Relaxed structures from a DFT study of these cases:
- an O vacancy with added H near the interface of amorphous HfO2 on amorphous Al2O3
- an O vacancy near the interface of amorphous HfO2 on amorphous Al2O3

They can include metastable forms and reference structures, such as a clean host or a free molecule. Learned potentials proposed many of the starting structures, and made any amorphous part.

A periodic cell (Al52HHf40O157, charge -1), relaxed in HSE06:
250
Lattice="11 0 0 0 11 0 0 0 23.3476" pbc="T T T"
Al 7.766 5.738 0.003
Al 3.307 7.185 0.022
O 0.755 4.538 0.155
Hf 0.031 6.57 0.266
Hf 1.182 9.534 0.342
Hf 4.7 2.304 0.44
O 2.395 0.197 0.511
O 9.672 3.074 0.508
O 3.76 5.477 0.523
O 7.112 7.27 0.616
Hf 8.161 1.84 0.799
Hf 4.499 10.02 0.983
Hf 8.039 8.96 1.102
O 1.73 7.636 1.153
O 10.012 8.216 1.161
O 4.41 7.841 1.341
O 8.585 10.985 1.46
O 7.447 4.981 1.597
O 1 1.968 1.684
O 6.296 9.85 1.807
Hf 5.332 5.833 1.884
O 4.371 1.135 1.984
O 5.041 3.761 1.959
O 10.154 5.627 2.012
Hf 0.055 3.785 2.171
O 0.809 9.904 2.323
O 6.999 1.746 2.542
O 3.362 9.933 2.619
Hf 2.339 0.748 2.765
O 1.604 4.437 3.085
Hf 2.856 7.987 3.065
Hf 10.604 8.412 3.16
O 8.411 9.043 3.18
Hf 8.405 5.25 3.345
O 3.851 6.26 3.304
Hf 7.361 10.917 3.405
O 9.53 3.467 3.535
O 6.59 6.455 3.511
Hf 5.303 2.64 3.663
O 1.11 7.254 3.69
O 3.486 1.849 4.128
O 9.382 6.959 4.188
O 8.993 0.582 4.438
O 7.093 3.933 4.352
O 1.278 0.842 4.465
O 4.527 4.235 4.636
Hf 2.619 5.12 4.644
O 6.336 9.714 4.71
Hf 7.452 7.922 4.781
O 3.215 8.527 4.924
O 6.479 1.494 5.048
O 10.708 9.173 4.996
Hf 8.404 2.491 5.101
Hf 10.761 0.118 5.507
O 1.906 3.482 5.584
Hf 5.699 5.526 5.737
O 7.723 6.017 5.8
O 5.749 7.558 5.887
O 4.204 0.24 6.016
O 1.288 6.026 6.036
Hf 4.635 9.253 6.012
Hf 2.656 1.608 6.125
O 10.025 5.007 6.092
Hf 10.503 7.14 6.061
O 10.259 2.047 6.238
O 8.542 8.569 6.301
O 3.772 5.916 6.434
O 1.417 0.012 6.839
O 8.055 3.143 6.949
O 4.42 2.782 7.036
Hf 0.606 4.075 7.026
Hf 5.666 1.171 7.154
O 7.723 0.771 7.314
O 0.884 8.206 7.293
O 9.913 10.559 7.407
Hf 8.43 5.059 7.505
O 6.25 4.967 7.601
Hf 2.491 6.96 7.631
Hf 7.937 9.797 7.709
O 5.865 10.072 7.692
O 1.657 2.426 7.821
O 3.631 8.699 7.792
O 9.68 6.806 7.852
Hf 9.345 1.694 8.155
O 10.071 3.756 8.428
O 1.531 5.291 8.385
Hf 0.624 9.935 8.363
O 3.815 0.704 8.562
Hf 4.972 3.899 8.781
O 6.02 2.143 8.979
O 0.056 0.885 9.34
O 7.934 8.62 9.285
O 4.183 5.785 9.411
Hf 4.241 9.89 9.38
Hf 2.253 1.628 9.585
O 8.383 5.434 9.556
H 5.418 8.245 9.62
O 3.202 3.464 9.731
Hf 9.421 7.239 9.844
O 2.114 10.29 9.77
O 2.253 7.279 9.899
O 10.969 8.66 9.906
O 8.764 2.253 9.996
Hf 2.197 5.195 10.269
O 5.949 10.637 10.393
Hf 9.624 4.021 10.539
O 0.8 3.777 10.553
O 5.761 3.82 10.79
Hf 5.906 1.654 10.947
Hf 4.507 7.076 10.909
O 10.555 5.999 11.012
Hf 7.644 9.719 11.03
Hf 10.08 0.771 11.194
O 3.938 1.352 11.189
O 3.696 8.903 11.21
Hf 1.507 8.896 11.337
O 1.394 1.439 11.522
O 8.578 7.922 11.576
O 8.029 0.568 11.859
O 6.222 6.513 11.923
O 3.206 5.941 12.022
O 10.191 2.637 12.073
O 8.299 4.434 12.082
Al 6.569 4.711 12.05
O 10.948 10.131 12.102
Al 0.896 3.107 12.198
Al 2.838 1.204 12.635
O 6.412 2.221 12.846
Al 10.765 6.241 12.757
O 1.126 7.433 12.815
Al 7.548 7.389 12.953
O 7.001 9.168 12.98
O 0.649 4.726 13.097
O 2.132 10.457 13.171
O 2.283 2.885 13.329
Al 8.091 1.433 13.436
O 9.111 6.333 13.587
Al 2.737 6.624 13.637
O 4.247 0.652 13.679
O 9.758 0.721 13.743
O 6.605 4.686 13.857
Al 0.317 10.711 13.851
Al 8.392 4.601 13.982
O 3.532 8.212 13.99
Al 3.561 10.031 14.249
Al 5.587 1.58 14.265
O 8.662 2.878 14.348
O 4.38 5.911 14.477
O 6.995 0.53 14.608
Al 1.525 4.073 14.647
Al 6.859 9.75 14.643
O 6.77 7.348 14.711
O 0.856 1.222 14.868
Al 10.23 2.133 14.928
Al 4.907 7.578 15.009
Al 5.404 4.664 15.123
O 1.946 5.833 15.065
O 10.838 9.663 15.206
O 5.186 9.518 15.256
O 5.207 2.874 15.417
O 10.85 3.825 15.367
O 8.23 9.207 15.636
O 8.424 5.237 15.817
O 3.044 10.798 15.772
Al 8.212 7.332 15.883
Al 2.19 1.351 16.015
O 2.402 3.198 15.972
O 9.983 7.104 16.212
Al 9.336 10.449 16.335
O 9.667 1.245 16.353
Al 10.24 5.197 16.436
Al 0.054 8.481 16.493
O 4.337 7.392 16.673
Al 2.239 6.261 16.799
O 5.855 4.928 16.884
Al 4.344 10.324 16.981
O 1.622 7.935 17.143
Al 5.501 2.443 17.164
O 5.265 0.772 17.274
Al 7.632 4.693 17.341
O 7.245 2.879 17.381
O 0.708 5.525 17.364
O 7.369 7.194 17.486
O 8.02 0.007 17.61
Al 8.514 1.683 17.571
O 10.357 9.726 17.625
O 2.464 1.56 17.73
Al 2.527 3.398 17.764
Al 5.631 7.659 17.807
O 9.585 4.396 17.946
O 3.183 5.195 17.867
O 5.544 9.381 18.011
O 2.966 10.085 18.198
O 4.393 3.198 18.407
Al 4.887 5.02 18.437
Al 2.115 8.674 18.679
Al 6.895 10.268 18.698
O 1.167 3.563 18.947
Al 0.15 5.065 19.038
O 9.14 2.071 19.141
O 7.622 5.154 19.078
Al 2.682 0.528 19.236
O 5.313 6.616 19.163
Al 10.692 10.396 19.233
Al 8.016 6.993 19.27
O 9.734 6.89 19.518
O 7.666 8.883 19.504
O 0.857 0.65 19.559
Al 8.819 3.859 19.588
O 0.673 9.002 19.668
O 3.05 7.946 19.95
O 1.122 6.272 19.965
O 6.701 0.453 20.078
Al 1.004 2.327 20.198
O 2.756 2.018 20.266
O 5.345 4.47 20.254
Al 3.974 3.244 20.379
O 9.446 10.796 20.389
Al 8.263 1.299 20.524
Al 0.01 7.572 20.464
O 3.774 10.672 20.531
O 10.267 4.24 20.553
O 7.827 3.058 20.845
Al 2.691 6.338 20.79
Al 5.725 6.117 20.973
O 7.258 7.012 20.984
O 2.983 4.56 21.122
Al 3.975 8.918 21.141
Al 5.279 0.333 21.243
Al 7.246 8.743 21.208
O 5.066 2.273 21.405
O 5.661 9.404 21.51
Al 6.383 3.514 21.634
O 4.324 6.993 21.71
O 0.496 2.44 21.912
Al 9.522 10.641 22.138
O 0.055 8.096 22.172
O 8.462 1.028 22.295
Al 10.378 3.891 22.366
O 6.406 5.122 22.387
O 1.94 6.374 22.43
O 8.368 9.329 22.442
O 9.432 5.548 22.733
O 3.127 8.994 22.782
Al 2.508 4.598 22.901
O 0.055 10.963 22.879
O 5.159 0.413 23.02
O 2.838 2.836 23.231
Al 1.359 1.602 23.293
O 6.619 2.748 23.282

A periodic cell (Al52HHf40O157, charge +2, net moment 1 μB), relaxed in HSE06:
250
Lattice="11 0 0 0 11 0 0 0 23.3476" pbc="T T T"
Al 3.322 7.157 0.022
O 0.763 4.51 0.155
Hf 0.069 6.543 0.245
Hf 1.201 9.483 0.326
Hf 4.692 2.279 0.423
O 2.425 0.156 0.548
O 9.68 3.079 0.515
O 3.768 5.446 0.533
O 7.157 7.263 0.624
Hf 8.172 1.848 0.81
Hf 4.526 9.987 0.984
Hf 8.1 8.939 1.073
O 1.767 7.604 1.179
O 10.083 8.22 1.164
O 4.431 7.805 1.347
O 8.591 10.986 1.487
O 7.482 4.981 1.589
O 0.978 1.915 1.674
Hf 5.38 5.782 1.812
O 6.333 9.805 1.799
O 5.067 3.727 1.946
O 4.415 1.123 2.005
O 10.193 5.626 2.025
Hf 0.067 3.744 2.124
O 0.898 9.858 2.352
Hf 2.31 0.662 2.731
O 7.086 1.757 2.66
O 3.458 9.899 2.69
O 1.665 4.382 2.991
Hf 2.941 7.956 3.073
Hf 10.706 8.32 3.15
O 8.467 9.027 3.166
Hf 8.469 5.273 3.319
Hf 7.393 10.864 3.341
O 3.969 6.247 3.362
O 9.538 3.478 3.536
O 6.62 6.463 3.485
Hf 5.249 2.566 3.633
O 1.216 7.153 3.683
O 3.434 1.755 4.113
O 9.461 6.972 4.19
O 7.066 3.974 4.317
O 1.201 0.8 4.43
O 8.934 0.542 4.52
Hf 2.584 5.094 4.542
O 4.484 4.168 4.556
Hf 7.505 7.941 4.731
O 6.367 9.737 4.738
Hf 8.35 2.498 5.013
O 3.234 8.376 5.027
O 10.793 9.122 5.006
O 6.407 1.569 5.18
Hf 5.778 5.543 5.413
Hf 10.722 0.077 5.497
O 1.822 3.485 5.532
O 7.802 6.018 5.668
O 5.777 7.538 5.846
Hf 2.555 1.575 6.019
O 1.377 6.054 6.035
Hf 4.657 9.241 6.01
O 4.106 0.189 6.131
Hf 10.533 7.191 6.119
O 10.297 2.057 6.206
O 10.088 5.121 6.173
O 8.573 8.609 6.252
O 3.866 5.606 6.524
O 4.216 2.703 6.765
O 1.364 10.995 6.848
O 8.15 3.176 6.877
Hf 0.629 4.098 7.022
Hf 5.598 1.221 7.172
O 6.293 5.004 7.351
O 0.919 8.172 7.389
Hf 8.409 5.121 7.454
Hf 2.615 6.923 7.549
O 9.861 10.625 7.477
O 7.667 0.827 7.553
Hf 7.895 9.838 7.608
O 5.848 10.079 7.721
O 1.641 2.433 7.843
O 3.718 8.65 7.845
O 9.557 6.938 7.892
Hf 9.376 1.818 8.065
Hf 4.634 4.167 8.066
O 1.587 5.284 8.392
Hf 0.631 9.941 8.382
O 10.045 3.824 8.459
O 5.906 2.627 8.697
O 3.951 0.867 8.789
O 4.005 5.938 9.133
O 0.019 0.819 9.413
O 8.187 9.189 9.419
Hf 4.27 9.938 9.413
O 8.246 5.52 9.533
H 1.065 7.464 9.614
Hf 2.106 1.687 9.676
O 3.479 3.431 9.662
O 2.152 10.28 9.763
O 1.985 7.308 9.893
Hf 9.307 7.334 9.901
O 8.847 2.148 10
O 10.911 8.671 9.956
Hf 2.318 5.148 10.243
O 5.531 8.439 10.377
O 5.774 0.079 10.472
Hf 5.2 2.167 10.54
O 1.137 3.565 10.497
Hf 9.407 4.067 10.535
O 5.552 4.4 10.795
Hf 5.064 6.509 10.836
O 10.463 5.95 10.962
Hf 7.13 9.706 11.17
Hf 10.146 0.906 11.313
O 3.506 1.465 11.255
Hf 1.412 9.004 11.488
O 8.366 7.948 11.561
O 1.167 1.35 11.722
O 8.189 0.359 11.86
O 3.371 6.083 11.853
O 10.216 2.812 12.03
O 8.207 4.305 12.104
Al 0.933 3.157 12.215
O 10.884 10.106 12.161
Al 6.477 4.383 12.302
O 6.386 6.3 12.252
O 6.02 2.493 12.495
Al 10.802 6.219 12.712
Al 2.669 1.169 12.784
O 1.153 7.424 12.767
O 0.824 4.8 12.986
Al 7.59 7.322 13.062
O 6.828 9.109 13.067
O 2.088 10.375 13.234
Al 8.2 1.329 13.403
O 2.268 2.885 13.38
O 9.171 6.261 13.537
O 4.191 0.634 13.629
Al 2.834 6.623 13.566
O 9.879 0.795 13.678
O 3.613 8.216 13.925
Al 0.322 10.69 13.917
Al 5.492 1.714 14.032
O 6.658 4.515 14.067
Al 8.433 4.564 14.066
O 8.671 2.808 14.289
Al 3.597 10.017 14.29
O 6.89 0.619 14.367
O 4.429 5.873 14.406
Al 1.572 4.118 14.661
Al 6.799 9.842 14.672
O 6.827 7.295 14.788
O 0.894 1.202 14.905
Al 10.273 2.155 14.942
O 2.016 5.869 15.025
Al 4.958 7.546 14.986
Al 5.37 4.626 15.206
O 10.8 9.662 15.243
O 10.848 3.88 15.259
O 5.18 9.523 15.303
O 5.135 2.809 15.409
O 8.189 9.293 15.62
O 8.486 5.199 15.842
O 3.082 10.823 15.79
O 2.383 3.214 15.994
Al 8.2 7.419 15.971
Al 2.221 1.365 16.056
O 9.961 7.142 16.235
O 9.649 1.244 16.323
Al 10.259 5.227 16.447
Al 9.338 10.446 16.403
Al 0.071 8.484 16.536
O 4.324 7.33 16.633
Al 2.322 6.289 16.784
O 5.865 4.923 16.91
Al 4.339 10.328 17.034
Al 5.511 2.383 17.161
O 1.646 7.946 17.154
O 7.25 2.867 17.331
Al 7.645 4.672 17.337
O 0.761 5.533 17.318
O 5.351 0.709 17.403
O 7.35 7.213 17.518
O 8.028 0.009 17.627
Al 8.516 1.686 17.577
O 10.368 9.724 17.66
O 2.542 1.569 17.752
Al 2.571 3.41 17.781
Al 5.594 7.623 17.815
O 3.222 5.186 17.869
O 9.653 4.402 17.962
O 5.508 9.335 18.029
O 2.954 10.091 18.216
O 4.434 3.18 18.421
Al 4.919 4.986 18.473
Al 2.121 8.674 18.706
Al 6.836 10.302 18.687
O 1.211 3.56 18.944
Al 0.2 5.048 19.009
O 9.12 2.092 19.143
O 7.648 5.148 19.065
O 5.309 6.591 19.183
Al 2.701 0.529 19.264
Al 8.01 7.014 19.285
Al 10.714 10.405 19.262
O 0.874 0.669 19.547
O 9.723 6.936 19.532
O 7.635 8.912 19.506
Al 8.852 3.878 19.604
O 0.692 9.013 19.7
O 1.132 6.278 19.95
O 3.07 7.938 19.96
O 6.71 0.463 20.108
Al 1.023 2.336 20.205
O 2.772 2.01 20.299
O 5.382 4.45 20.284
Al 3.999 3.227 20.4
O 9.467 10.826 20.403
Al 8.273 1.311 20.543
O 10.316 4.24 20.549
Al 0.019 7.572 20.466
O 3.794 10.66 20.549
Al 2.7 6.326 20.785
O 7.881 3.086 20.903
Al 5.731 6.113 20.993
O 7.263 7.013 21.001
O 3.003 4.55 21.124
Al 7.256 8.755 21.208
Al 3.993 8.907 21.152
Al 5.297 0.32 21.265
O 5.083 2.268 21.447
O 5.672 9.395 21.56
Al 6.406 3.514 21.661
O 4.329 6.981 21.729
O 0.49 2.416 21.914
Al 9.555 10.658 22.141
O 0.104 8.09 22.186
O 8.48 1.029 22.325
Al 10.389 3.871 22.347
O 6.399 5.125 22.433
O 1.949 6.346 22.436
O 8.412 9.327 22.435
O 9.463 5.542 22.728
O 3.135 8.973 22.798
Al 2.517 4.564 22.896
O 0.094 10.958 22.896
O 5.175 0.395 23.044
O 2.825 2.801 23.234
Al 1.35 1.548 23.28
O 6.627 2.737 23.319
Al 7.801 5.739 23.331

A periodic cell (Al52Hf40O158), relaxed in r2SCAN:
250
Lattice="11 0 0 0 11 0 0 0 23.3476" pbc="T T T"
Al 3.313 7.174 0.012
O 0.754 4.531 0.145
Hf 0.053 6.572 0.224
Hf 1.187 9.513 0.344
Hf 4.689 2.309 0.436
O 2.411 0.183 0.536
O 9.669 3.095 0.509
O 3.757 5.463 0.524
O 7.131 7.271 0.638
Hf 8.168 1.858 0.808
Hf 4.519 10.005 0.958
O 10.071 8.258 1.135
Hf 8.078 8.96 1.073
O 1.744 7.613 1.166
O 4.426 7.836 1.323
O 8.597 10.999 1.481
O 7.482 4.974 1.582
O 0.985 1.954 1.677
Hf 5.355 5.832 1.85
O 6.32 9.84 1.781
O 4.409 1.162 2.005
O 5.06 3.772 1.96
O 10.2 5.68 2.018
Hf 0.077 3.792 2.143
O 0.887 9.848 2.364
O 7.069 1.776 2.632
O 3.442 9.947 2.64
Hf 2.344 0.729 2.747
O 1.649 4.417 3.043
Hf 2.898 8.01 3.058
Hf 10.669 8.292 3.139
O 8.44 9.023 3.159
Hf 8.425 5.267 3.323
O 3.908 6.293 3.323
Hf 7.383 10.89 3.358
O 9.543 3.49 3.521
O 6.601 6.463 3.49
Hf 5.281 2.644 3.662
O 1.199 7.155 3.707
O 3.47 1.839 4.126
O 9.411 6.954 4.197
O 7.084 3.977 4.338
O 1.247 0.861 4.434
O 8.955 0.552 4.488
O 4.497 4.238 4.616
Hf 2.587 5.186 4.602
Hf 7.446 7.932 4.732
O 6.341 9.747 4.711
O 3.2 8.548 4.945
Hf 8.376 2.51 5.033
O 10.771 9.136 4.965
O 6.437 1.571 5.16
Hf 10.757 0.088 5.468
O 1.887 3.529 5.556
Hf 5.698 5.551 5.663
O 7.725 6.054 5.781
O 5.732 7.581 5.853
Hf 4.625 9.285 6.018
O 4.166 0.269 6.073
Hf 2.613 1.637 6.073
O 10.037 5.095 6.139
O 1.311 6.058 6.067
Hf 10.502 7.182 6.101
O 10.279 2.08 6.17
O 8.564 8.608 6.224
O 3.797 5.859 6.492
O 1.417 0.018 6.811
O 8.089 3.176 6.895
O 4.321 2.821 7.009
Hf 0.628 4.133 7.011
Hf 5.636 1.244 7.189
O 0.896 8.199 7.336
O 9.9 10.613 7.395
O 7.717 0.82 7.515
Hf 8.405 5.108 7.496
O 6.255 5.008 7.552
Hf 7.921 9.832 7.597
Hf 2.538 6.941 7.69
O 5.877 10.104 7.68
O 1.613 2.437 7.816
O 3.688 8.689 7.848
O 9.564 6.933 7.878
Hf 9.415 1.806 8.05
Hf 0.667 9.938 8.347
O 10.046 3.804 8.411
O 1.478 5.315 8.423
Hf 4.837 4.038 8.634
O 3.89 0.768 8.65
O 5.988 2.376 8.923
O 0.016 0.836 9.296
O 4.078 5.921 9.307
O 8.399 9.261 9.393
Hf 4.308 9.907 9.421
Hf 2.251 1.652 9.578
O 8.382 5.464 9.566
O 3.131 3.539 9.725
O 2.137 10.332 9.742
O 2.135 7.308 9.94
Hf 9.444 7.351 9.88
O 8.878 2.165 10.001
O 5.814 8.442 10.037
O 10.962 8.754 9.957
Hf 2.093 5.251 10.34
O 5.903 10.947 10.408
Hf 9.553 4.048 10.523
O 0.679 3.773 10.592
O 5.619 3.993 10.799
Hf 5.638 1.895 10.88
Hf 4.57 7.098 10.883
O 10.547 6.057 11.001
Hf 7.267 9.61 11.101
Hf 10.224 0.804 11.18
O 3.757 1.483 11.219
O 3.642 8.915 11.211
Hf 1.53 8.9 11.365
O 1.32 1.433 11.506
O 8.387 7.862 11.513
O 8.323 0.246 11.845
O 3.205 5.95 12.007
O 6.171 6.462 12.036
O 8.277 4.369 12.079
Al 6.537 4.713 12.081
Al 0.841 3.112 12.238
O 10.945 10.181 12.158
O 10.177 2.474 12.267
Al 2.752 1.197 12.687
O 6.494 2.067 12.704
Al 10.738 6.263 12.773
O 1.109 7.443 12.815
Al 7.493 7.314 12.997
O 6.817 9.078 13.009
O 0.612 4.741 13.076
O 2.137 10.43 13.164
O 2.246 2.897 13.325
Al 8.146 1.253 13.416
O 4.237 0.643 13.628
O 9.068 6.307 13.561
Al 2.746 6.609 13.625
O 6.593 4.563 13.873
Al 0.326 10.636 13.903
Al 8.384 4.503 14.019
O 3.544 8.19 13.978
O 9.605 0.444 14.199
Al 5.603 1.557 14.183
Al 3.573 10.013 14.244
O 8.641 2.758 14.345
O 4.377 5.858 14.474
O 6.941 0.462 14.554
Al 1.508 4.087 14.654
Al 6.826 9.7 14.684
O 0.861 1.206 14.795
O 6.751 7.294 14.754
Al 10.215 2.102 15.007
Al 4.889 7.527 15.017
Al 5.384 4.604 15.139
O 1.941 5.834 15.052
O 10.973 9.53 15.198
O 10.824 3.823 15.334
O 5.161 9.483 15.299
O 5.213 2.794 15.407
O 8.267 9.178 15.574
O 8.423 5.169 15.805
O 3.061 10.82 15.754
Al 8.206 7.337 15.904
Al 2.168 1.345 16.008
O 2.381 3.19 15.961
Al 9.414 10.519 16.143
O 9.961 7.058 16.239
Al 10.24 5.179 16.443
O 9.866 1.321 16.542
Al 0.04 8.432 16.543
O 4.278 7.328 16.674
Al 2.284 6.258 16.799
O 5.851 4.893 16.882
Al 4.326 10.308 16.992
Al 5.525 2.383 17.176
O 1.617 7.901 17.172
Al 7.632 4.662 17.341
O 0.736 5.488 17.34
O 5.303 0.711 17.381
O 7.262 2.853 17.383
O 8.002 0.028 17.497
O 7.337 7.182 17.478
Al 8.56 1.677 17.607
O 10.32 9.745 17.56
O 2.479 1.551 17.719
Al 2.526 3.386 17.76
Al 5.589 7.625 17.804
O 3.193 5.16 17.88
O 9.593 4.397 17.96
O 5.51 9.338 18.004
O 2.946 10.078 18.186
O 4.413 3.161 18.415
Al 4.899 4.979 18.45
Al 6.856 10.318 18.608
Al 2.103 8.67 18.683
O 1.169 3.542 18.946
Al 0.168 5.043 19.02
O 7.61 5.154 19.075
Al 2.678 0.518 19.232
O 9.134 2.088 19.188
O 5.289 6.592 19.168
Al 10.661 10.404 19.172
Al 7.998 7.019 19.251
O 0.849 0.638 19.536
O 9.71 6.926 19.5
O 7.636 8.923 19.461
Al 8.815 3.878 19.612
O 0.647 9.011 19.633
O 1.111 6.275 19.948
O 3.042 7.948 19.954
O 6.702 0.463 20.067
Al 0.991 2.302 20.191
O 2.748 2 20.278
O 5.353 4.456 20.272
Al 3.973 3.223 20.377
Al 10.998 7.584 20.438
O 9.446 10.803 20.375
Al 8.254 1.307 20.548
O 3.778 10.664 20.524
O 10.275 4.269 20.553
Al 2.684 6.33 20.77
O 7.845 3.083 20.901
Al 5.723 6.123 20.971
O 7.248 7.038 20.973
O 2.979 4.55 21.113
Al 3.978 8.916 21.139
Al 5.282 0.336 21.238
Al 7.248 8.781 21.17
O 5.068 2.269 21.418
O 5.661 9.411 21.544
Al 6.375 3.526 21.651
O 4.323 6.992 21.714
O 0.475 2.428 21.905
Al 9.552 10.643 22.116
O 0.079 8.113 22.153
O 8.473 1.02 22.317
Al 10.375 3.889 22.347
O 6.395 5.14 22.408
O 1.94 6.367 22.42
O 8.392 9.327 22.421
O 9.441 5.564 22.724
O 3.116 8.988 22.781
Al 2.507 4.582 22.89
O 0.076 10.973 22.893
O 5.161 0.422 23.024
O 2.821 2.819 23.227
Al 1.341 1.57 23.28
O 6.617 2.754 23.309
Al 7.779 5.749 23.335
